First-principles data

formula & symmetry & case & functional & remark & isotropic ⁸⁷Sr hyperfine coupling constant [MHz] & b(⁸⁷Sr) (hyperfine convention A∥ = a + 2b) [MHz] \\
\hline
monoclinic HfO₂ & P2₁/c & complex of Sr incorporated on the Hf sublattice and Ta incorporated on the Hf sublattice (Sr(Hf)–Ta(Hf)), charge -2, spin 1/2, about C1 symmetry, nucleus: Sr with 7 O at 2.28 to 2.47 Å, part of the defect, 3.32 Å from the atom with the most spin & DD-PBE0 on HSE06 geometries & the isotropic part lacks core polarization & -0.05 & -0.10 \\